Computed values

- FeSc$_{3}$O (#221): r2SCAN cell parameter a 4.352 Å, calculated density 4.165 g/cm3, avg. NN distance r$_{NN}$ 2.356 Å